Computed values

Rh₃Te₈ (R3̄) by r2SCAN+rVV10 -> ρ 8.19 g cm⁻³, energy above the lowest-energy combination of other phases -19 meV per atom, atomisation energy per atom 3.82 eV/atom, N(E_F) 0.30 per eV per atom
AgHg2GaTe4 (I-42m) by r2SCAN+rVV10 -> ρ 6.96 g cm⁻³, energy above the lowest-energy combination of other phases 2 meV per atom, atomisation energy per atom 2.42 eV/atom
Ba₃Ni₂O₆ (I4/mmm) by r²SCAN -> ρ 6.32 g cm⁻³, energy above the lowest-energy combination of other phases 94 meV per atom, atomisation energy per atom 5.00 eV/atom, N(E_F) 0.35 per eV per atom
Al₃Nb₁₂Ta (Pmmm) by r²SCAN -> ρ 8.10 g cm⁻³, energy above the lowest-energy combination of other phases 7 meV per atom, atomisation energy per atom 6.19 eV/atom, N(E_F) 1.08 per eV per atom
Au₂MgO₄ (I4₁/amd) by r2SCAN+U -> ρ 7.91 g cm⁻³, energy above the lowest-energy combination of other phases 69 meV per atom
GaN₃Y₄ (P6₃/mmc) by r²SCAN -> ρ 5.64 g cm⁻³, energy above the lowest-energy combination of other phases 83 meV per atom, atomisation energy per atom 5.79 eV/atom, N(E_F) 0.22 per eV per atom
Nb₆PdRh (P4/mmm) by r²SCAN -> ρ 9.41 g cm⁻³, energy above the lowest-energy combination of other phases 119 meV per atom, atomisation energy per atom 6.15 eV/atom, N(E_F) 0.81 per eV per atom
PdSSe (P2₁2₁2₁) by r2SCAN+rVV10 -> ρ 5.86 g cm⁻³, energy above the lowest-energy combination of other phases 14 meV per atom, atomisation energy per atom 3.73 eV/atom
B₆Ba (Pm3̄m) by r2SCAN+rVV10 -> ρ 4.34 g cm⁻³, energy above the lowest-energy combination of other phases -515 meV per atom, atomisation energy per atom 6.23 eV/atom, N(E_F) 0.01 per eV per atom; vs expt.: density = 4.36 g/cm³ (cubic, 289 K)
K₂O₈RbTbV₂ (P3̄m1) by r2SCAN+rVV10 -> ρ 3.99 g cm⁻³, energy above the lowest-energy combination of other phases 3 meV per atom
O₄SbSc (Cmmm) by r2SCAN+rVV10 -> ρ 5.42 g cm⁻³, energy above the lowest-energy combination of other phases -78 meV per atom, atomisation energy per atom 5.69 eV/atom
Fe8Al3 (R-3m) by r²SCAN -> ρ 6.55 g cm⁻³, energy above the lowest-energy combination of other phases 25 meV per atom, atomisation energy per atom 4.55 eV/atom, N(E_F) 0.73 per eV per atom
Ba₄Mn₃O₁₀ (Cmce) by r2SCAN+U -> ρ 6.08 g cm⁻³, energy above the lowest-energy combination of other phases -10 meV per atom
Se₂TeY₂ (Immm) by rev-vdW-DF2 -> ρ 4.89 g cm⁻³, energy above the lowest-energy combination of other phases 30 meV per atom
hexagonal O₄PSm by r2SCAN+rVV10 -> ρ 4.57 g cm⁻³, energy above the lowest-energy combination of other phases 56 meV per atom
Bi₃LuO₆ (R3̄) by r²SCAN -> ρ 8.83 g cm⁻³, energy above the lowest-energy combination of other phases 67 meV per atom, atomisation energy per atom 4.68 eV/atom
AgRb₃Si₄ (Pmmn) by r²SCAN -> ρ 3.07 g cm⁻³, energy above the lowest-energy combination of other phases -19 meV per atom, atomisation energy per atom 3.09 eV/atom
LaPdBi (F-43m) by r²SCAN -> ρ 9.09 g cm⁻³, energy above the lowest-energy combination of other phases -95 meV per atom, atomisation energy per atom 4.54 eV/atom
CaNiPd3O8 (R-3m) by r²SCAN -> ρ 5.22 g cm⁻³, energy above the lowest-energy combination of other phases 31 meV per atom, atomisation energy per atom 4.28 eV/atom
Ca₂Rh₃Sb (R3̄m) by r²SCAN -> ρ 7.43 g cm⁻³, energy above the lowest-energy combination of other phases -5 meV per atom, atomisation energy per atom 4.53 eV/atom, N(E_F) 0.52 per eV per atom
AgIn5S8 (R-3m) by r2SCAN+rVV10 -> ρ 4.89 g cm⁻³, energy above the lowest-energy combination of other phases 44 meV per atom, atomisation energy per atom 3.62 eV/atom; vs expt.: AgIn5S8 (spinel, Fd-3m): density = 4.85 g/cm³ (directly measured, not X-ray)
ordered Mg₀.₅Cd₀.₅Se (Pna2₁) by r2SCAN+rVV10 -> ρ 4.51 g cm⁻³, energy above the lowest-energy combination of other phases 9 meV per atom, atomisation energy per atom 3.22 eV/atom
Ag₂HgS₂Se₂Sn (C2) by r²SCAN -> ρ 5.96 g cm⁻³, energy above the lowest-energy combination of other phases 3 meV per atom, atomisation energy per atom 2.84 eV/atom
CuMnO₆Te (Pc) by r2SCAN+U -> ρ 6.10 g cm⁻³, energy above the lowest-energy combination of other phases 11 meV per atom
SmBi3S6 (P21/m) by r2SCAN+rVV10 -> ρ 6.35 g cm⁻³, energy above the lowest-energy combination of other phases 7 meV per atom
ordered In₀.₅Ga₀.₅O (R3̄m) by r2SCANh -> ρ 7.20 g cm⁻³, energy above the lowest-energy combination of other phases 53 meV per atom
AgRb₂S₄Ta (Fddd) by r2SCAN+rVV10 -> ρ 4.21 g cm⁻³, energy above the lowest-energy combination of other phases -10 meV per atom, atomisation energy per atom 4.39 eV/atom
ordered ZnSnSb₁.₅P₀.₅ (C2) by r2SCAN+rVV10 -> ρ 5.54 g cm⁻³, energy above the lowest-energy combination of other phases 21 meV per atom, atomisation energy per atom 2.89 eV/atom
In2V2O7 (C2/m) by r2SCAN+U -> ρ 5.02 g cm⁻³, energy above the lowest-energy combination of other phases 26 meV per atom
Zn3Al2Se6 (R3) by r2SCAN+rVV10 -> ρ 4.64 g cm⁻³, energy above the lowest-energy combination of other phases 22 meV per atom, atomisation energy per atom 3.51 eV/atom
Ag₃Se₃Sm (R3̄) by r²SCAN -> ρ 6.96 g cm⁻³, energy above the lowest-energy combination of other phases 13 meV per atom
Ga₃Rh₄Ta (I4/mmm) by r²SCAN -> ρ 11.69 g cm⁻³, energy above the lowest-energy combination of other phases 54 meV per atom, atomisation energy per atom 5.42 eV/atom, N(E_F) 0.71 per eV per atom